First-principles data

We ran PBE on As6FeNi (C2/m, No. 12) and found that its maximum local spin moment is 0.000 Bohr magnetons.

We ran PBEsol on Au3NiSn4 (P-3m1, No. 164) and found that its atomic volume is 20.8 Å3/atom.

We ran r2SCAN on ordered Cs0.5Rb0.5SrCl3 (Amm2, No. 38) (-1% biaxial strain in the (001) plane) and found that its strain-induced change in total energy is 0.669 meV per atom and its average in-plane normal stress (+ tensile, − compressive) is -0.276 GPa.

We ran revPBE on BiNa2O6Ta (P4/mmm, No. 123) and found that its calculated band-gap energy is 0.00 eV.